Simulation summary

DFT (r2SCAN) predicts that the (11-20) surface of CrZrCN (R3m) (4.7 Å film) (remark: not the ground state; doubtful: it includes the strain energy of another functional's geometry) has a surface energy σ of 3.00 J/m². MACE-MPA-0 (machine-learned potential) gives the (110) surface of NbRhSb (F-43m) (6.5 Å film) a surface energy σ of 1.35 J/m². rigid-ion Morse (force field) gives the (001) surface of Li2O (Pnma) (14.6 Å film) a surface energy σ of 0.84 J/m². SevenNet-l3i5 (machine-learned potential) predicts that a (11-20) slab of lanthanum rhodium platinum phosphide (La<sub>2</sub>RhPtP<sub>2</sub>) (P-6m2) (4.1 Å slab) has a surface energy σ of 1.13 J/m². r2SCAN+rVV10 predicts that a (110)-oriented intermetallic Ti<sub>4</sub>WRu<sub>3</sub> surface (P4/mmm) (6.5 Å slab) has a surface energy σ of 3.15 J/m². DFT (PBEsol) gives a (001) slab of titanium niobium germanide (TiNb<sub>2</sub>Ge<sub>6</sub>) (C222) (6.8 Å slab) a surface energy σ of 2.05 J/m². hybrid DFT (HSE06) gives a (001) slab of lanthanum zinc oxide (La<sub>4</sub>Zn<sub>2</sub>O) (I4/mmm) (7.3 Å slab) (remark: doubtful: it includes the strain energy of another functional's geometry) a surface energy σ of 0.66 J/m². DFT (r2SCAN) predicts that a (110) slab of lithium thallium zinc selenide (LiTlZnSe<sub>2</sub>) (C2/m) (11.6 Å slab) has a surface energy σ of 0.45 J/m². hybrid DFT (HSE06) gives the (100) surface of SnSe3 (P21/m) (5.6 Å film) (remark: doubtful: it includes the strain energy of another functional's geometry) a surface energy σ of 0.04 J/m². DFT (r2SCAN) predicts that a (001)-oriented intermetallic MoIr<sub>2</sub> surface (Cmcm) (10.9 Å slab) has a surface energy σ of 2.84 J/m². hybrid DFT (HSE06) gives a (100)-oriented orthorhombic inverse perovskite Sr<sub>3</sub>SiO surface (10.6 Å slab) a surface energy σ of 0.60 J/m². r2SCAN+SOC predicts that a (100) slab of platinum telluride (PtTe<sub>5</sub>) (P2/m) (5.1 Å slab) (remark: doubtful: it includes the strain energy of another functional's geometry) has a surface energy σ of 0.29 J/m².